Calculated properties

When F interstitial in amorphous Ga-Zn-O (Ga:Zn = 2:1) (at a site where it rests at charge -1 as a fluoride ion, with F bonded to Ga at 1.84 Å, Fermi level at the conduction band minimum, against ½F2) is calculated with HSE06 (relaxed in HSE06) (remark: a learned potential made the glass; not checked against measurements; one site in one model), the formation energy (charge -1) is -3.25 eV. We ran r2SCAN on r2SCAN+rVV10 geometries on one NH3 molecule in amorphous GeS2 (at one cell's lowest site, centred 2.14 Å from the nearest atom of the undisturbed glass, closest contact N to Ge 1.99 Å) (remark: not checked against measurements; a learned potential made the glass; bonds of the glass change) and found that its solution energy (from the free gas, negative if bound) is -0.70 eV. We ran RPBE on B diffusion in Mo (bulk) (remark: the same calculation in r2SCAN missed its lab check) and found that its migration barrier of the interstitial B is 1.20 eV. We ran r2SCAN+rVV10 on the reaction N-H* + B(OMe)3 → N-B(OMe)2* + MeOH (first ligand exchange) on (0001) face of β-Si3N4 bearing 6.0 NH2 and 6.0 NH per 100 Å² (1.50 nm² cell) and found that its highest occupied level of the slab (before the step, relative to vacuum) is -4.24 eV, its lowest unoccupied level of the slab (before the step, relative to vacuum) is -0.54 eV and its change in the cell's outward dipole (at the transition state, from the surface before the step) is -0.49 e Å. We ran HSE06 on r2SCAN geometries on InAlP2 (P-4m2) with 6.25% of the P sites occupied by S (1.4×10²¹ cm⁻³) (ordered alloy, periodic array of neutral dopants, at the undoped r2SCAN lattice, no spin-orbit coupling) (remark: not checked against measurements) and found that its energy of the conduction valley at 0.21 of the way from Γ to Z relative to the band edge (undoped host) is 0.135 eV, its change on doping in the energy of the conduction valley at 0.21 of the way from Γ to Z relative to the band edge is -0.028 eV, its energy of the conduction valley at R relative to the band edge (undoped host) is 0.323 eV and its change on doping in the energy of the conduction valley at R relative to the band edge is -0.042 eV. We ran r2SCAN meta-GGA on the (Si_Hf + V_O) complex in HfO2 [Pca2_1, no. 29] (charge +2, at a 3-fold site of O, C1 symmetry, atom: the defect's Si, with 4 O as neighbours) (remark: the structure may be metastable in r2SCAN) and found that its single-atom (Einstein) wavenumber (stiffest axis, with all other atoms held) is 603 cm-1, its single-atom (Einstein) wavenumber (middle axis, with all other atoms held) is 580 cm-1 and its single-atom (Einstein) wavenumber (softest axis, with all other atoms held) is 528 cm-1. When V_O + N near the interface of a-Al2O3 on a-InGa3Zn2O8 (0.7 Å into the amorphous Al2O3 from interface 1) is calculated with HISS (remark: one site in one model; a metastable level in HSE06; includes a wider rearrangement of the stack; the same calculation in HSE06 missed its lab check), the transition level above valence band of amorphous InGa3Zn2O8 (+2/+1) is 1.67 eV. We ran r2SCAN meta-GGA on the (S_C + Ti_Si) complex in 4H-SiC (4H polytype, charge +2, on the C site with 4 Si at 1.89 Å and the Si site with 4 C at 1.88 to 1.89 Å, atom: Ti with 4 C at 1.97 to 2.25 Å, 1 S at 2.46 Å and 3 Si at 2.62 Å, part of the defect) and found that its Bader charge of Ti (ground state) is 1.72 e. When a Zn atom (bonded to 4 O at 1.92 to 2.05 Å) (the lower in coupling of 2 such) in amorphous phase of In-Ga-Zn-O with 1:3:6 cation stoichiometry (defect-free, quenched sample 7) is calculated with HSE06 on r2SCAN geometries (remark: such values missed their lab check; a learned potential made the glass; the sign means little, as η is near 1), the quadrupole coupling C_Q of ⁶⁷Zn is 21.6 MHz. We ran DD-PBE0 on interstitial H in amorphous Sn-Zn oxide (Sn:Zn = 1:2) (154-atom sample no. 6) (remark: a learned potential made the glass; not checked against measurements) and found that its transition level below conduction band (+1/-1, between each charge's most stable site, counting only the hydride at -1) is -0.36 eV and its transition level below conduction band (+1/-1, between each charge's most stable site) is -0.16 eV. When the [V(NH2OH)(H2O)5]3+ cation in aqueous media (octahedral, triplet, ligand bound by 1 O on N, protonated at amine N; ligand, in any protonation state: hydroxylamine) is calculated with ωB97M-V/SMD//B3LYP-D4 with 12 explicit outer waters, the total intrinsic atomic orbital charge on the outer waters is 0.90 e. We ran r2SCAN+rVV10 with HSE06 band edges on the point defect Ru_i in antimonselite (Sb2Se3) (with chemical potentials relative to the elements of 0 eV for Ru) (remark: a lower state may be missing; not checked against measurements) and found that its formation energy with Fermi level at valence band top (charge +3) is -1.02 eV, its formation energy with Fermi level at valence band top (charge +2) is -0.65 eV, its formation energy with Fermi level at valence band top (charge 0) is 1.59 eV, its formation energy with Fermi level at valence band top (charge -1) is 2.51 eV, its formation energy with Fermi level at valence band top (charge -2) is 3.27 eV and its formation energy with Fermi level in mid gap is 0.76 eV.